First-principles data

Q: What does rVV10 give for TaPd2 (#71) (-1.5% uniaxial strain along [001])?
A: The average DOS within approximately ±0.2 eV of the Fermi level is 0.621 states/eV per atom, the average Fermi velocity is 4.987 10⁵ m/s, the strain energy Es is 2.595 meV per atom and the applied uniaxial stress (σ > 0 for tension) is -3.555 GPa.

Task: estimate the SCAN+rVV10 result for SnSTe (#12) (-0.8% biaxial strain in the (100) plane).
Answer: average DOS within approximately ±0.2 eV of the Fermi level 0.179 states/eV per atom

Task: estimate the AM05 result for LaIr2Zn2B (#123).
Answer: average DOS within approximately ±0.2 eV of the Fermi level 0.234 states/eV per atom

Q: What does HSEsol give for trigonal BaSi2 (P-3m1) (+1.5% biaxial strain in the (0001) plane)?
A: The average DOS within approximately ±0.2 eV of the Fermi level is 0.227 states/eV per atom, the average Fermi velocity is 6.213 10⁵ m/s, the strain energy Es is 5.095 meV per atom and the half-trace of the in-plane stress tensor (compression negative) is 2.145 GPa.

Task: estimate the WC result for Sr2Ga3Al5 (#115).
Answer: average DOS within approximately ±0.2 eV of the Fermi level 0.250 states/eV per atom

Task: estimate the LDA result for W2N (#194).
Answer: average DOS within approximately ±0.2 eV of the Fermi level 0.640 states/eV per atom

Task: estimate the HSE06 result for Cu3Sn (#194) (+3% biaxial strain in the (11-20) plane).
Answer: average DOS within approximately ±0.2 eV of the Fermi level 0.193 states/eV per atom, strain energy Es 12.40 meV per atom and half-trace of the in-plane stress tensor (compression negative) 4.940 GPa

Q: What does TM give for Y2TiInN (#123)?
A: The average DOS within approximately ±0.2 eV of the Fermi level is 0.575 states/eV per atom, the spin polarisation in the vicinity of the Fermi level is 7.78 % and the maximum atom-resolved spin moment is 0.860 μB.

Q: What does r2SCAN+SOC give for Hf2Al (#140) (on the lattice of Hf2Si)?
A: The average DOS within approximately ±0.2 eV of the Fermi level is 0.880 states/eV per atom.

Task: estimate the PBEsol result for ScPtPd2 (#123) (at 10 GPa).
Answer: average DOS within approximately ±0.2 eV of the Fermi level 0.729 states/eV per atom and average Fermi velocity 3.684 10⁵ m/s

Q: What does r2SCAN give for VPd2Au (#123) (on the lattice of VPd2Cu)?
A: The average DOS within approximately ±0.2 eV of the Fermi level is 0.796 states/eV per atom and the average Fermi velocity is 3.926 10⁵ m/s.

Task: estimate the r2SCAN result for Ta4Al (#87).
Answer: average DOS within approximately ±0.2 eV of the Fermi level 0.685 states/eV per atom, isotropically averaged Drude plasma energy 3.527 eV, ħω_p,ab 3.248 eV, intraband plasma energy for polarisation parallel to the c axis 4.027 eV, bulk resistivity × MFP, directional mean 16.45 10⁻¹⁶ Ω m² and ρλ perpendicular to the c-axis 19.10 10⁻¹⁶ Ω m²

Task: estimate the PBEsol result for Hf2Mo (I4/mmm) (on the lattice of Ti2Mo).
Answer: average DOS within approximately ±0.2 eV of the Fermi level 1.282 states/eV per atom and average Fermi velocity 3.931 10⁵ m/s

Q: What does PBEsol give for Y2RuNiZn (#44)?
A: The average DOS within approximately ±0.2 eV of the Fermi level is 0.666 states/eV per atom, the shear modulus (VRH average) is 37.46 GPa, the aggregate Young's modulus Y (VRH) is 100.6 GPa, the Poisson's ratio (Voigt–Reuss–Hill average) is 0.342, the longitudinal wave velocity of the polycrystalline aggregate is 4.654 km/s and the transverse wave speed cT in a polycrystalline solid is 2.279 km/s.

Task: estimate the WC result for ZrTiSi (#129).
Answer: average DOS within approximately ±0.2 eV of the Fermi level 0.853 states/eV per atom

Task: estimate the BLYP result for ZrCo2P2 (#139).
Answer: average DOS within approximately ±0.2 eV of the Fermi level 0.455 states/eV per atom, spin polarisation in the vicinity of the Fermi level -8.95 % and maximum atom-resolved spin moment 0.565 μB